Within GGA-PBEsol, Ti2TaRu3 (space group Cmmm) (+0.75% shear strain between [001] and [100]) (remark: doubtful) is found to have a DOS within ~0.4 eV of E_F of 0.578 states/eV per atom.